Simulation summary

AgMgSn (I4mm) | GGA-PBEsol | bulk modulus 62 GPa
ordered HfS$_{1.5}$Te$_{0.5}$ (Pm) | BEEF-vdW | formation energy -1.42 eV per atom
YAuSi (P6$_3$mc) | BEEF-vdW | formation energy -0.76 eV per atom
Ag$_2$CdVTe$_4$ (I$\bar{4}$2m) | HSE | density of states within about 0.2 eV of the Fermi level 0.289 states/eV per atom | spin polarisation near the Fermi level 61.79 % | largest spin moment on one atom 2.010 μB
In$_2$CS (I$\bar{4}$2d) | LDA | formation energy 0.08 eV per atom
Sc$_2$V$_2$O$_7$ (C2/m) | LAK | magnetic moment 0.18 μB per atom
Hf$_2$NbRh$_6$Zn$_3$ (Immm), -2.25% uniaxial strain along [010], other dimensions held | GGA-PBEsol | lowest optical phonon at the zone centre (negative if imaginary) 69.59 cm⁻¹
Sc$_2$RhPd (Fm$\bar{3}$m) | HSE | density of states within about 0.2 eV of the Fermi level 0.472 states/eV per atom | mean Fermi velocity 6.923 10⁵ m/s
Sn$_4$S$_7$O (P1) | GGA-PBEsol | transverse speed of sound in a polycrystal 1.515 km/s | elastic Debye temperature 168.0 K
La$_2$AlNiO$_6$ (C2/m) | HSE | magnetic moment 0.10 μB per atom
SnHfSSe$_3$ (P3m1) | r2SCAN+D3(BJ) | electron effective mass 0.41 electron masses
LuNbAl$_4$ (F$\bar{4}$3m) | MACE-MPA-0 (machine-learned potential) | volume 17.5 Å³ per atom
Cs2PbCl2At2 (I4/mmm), -1% uniaxial strain along [110] | PET-MAD-S 1.6 (machine-learned potential) | energy relative to the unstrained cell 0.355 meV/atom | uniaxial stress, positive in tension -0.251 GPa
Si (P2$_1$/m) | r2SCAN0 | calculated band gap 1.59 eV; vs experiment: Si (α): band gap 1.1 eV
Ca2SnTe3 (P-3m1) | GLLB-SC | electron effective mass 0.26 electron masses
InAlBP$_3$ (Cm), -1.2% uniaxial strain along [010] | PBEsol+D3 | volume 18.3 Å³ per atom